Calculated properties

Ag2CuO3 in C2/c, +4.5% uniaxial strain along [100], other dimensions held by MACE-MPA-0 (machine-learned potential) → energy relative to the unstrained cell 14.55 meV/atom, uniaxial stress, positive in tension 7.469 GPa